ωB97M-V//ωB97X-D3(BJ) gives the gas-phase dissociation SeOBr2⁻ → SeOBr + Br⁻ (remark: not checked against measurements) a 0 K dissociation energy of 1.28 eV.
ωB97M-V//ωB97X-D3(BJ) predicts that the gas-phase dissociation TiCl4(NMe3)⁺ (in loosely held pieces) → TiCl3(NMe3)⁺ + Cl (remark: not checked against measurements) has a 0 K dissociation energy of 1.88 eV.
ωB97M-V//ωB97X-D3(BJ) gives the gas-phase dissociation GeHMe⁻ → GeMe⁻ + H (remark: not checked against measurements) a 0 K dissociation energy of 2.88 eV.
ωB97M-V//ωB97X-D3(BJ) predicts that the SnCl(OH)⁺ + OH dissociation channel of isolated SnCl(OH)2⁺ (remark: not checked against measurements) has a 0 K dissociation energy of 3.23 eV.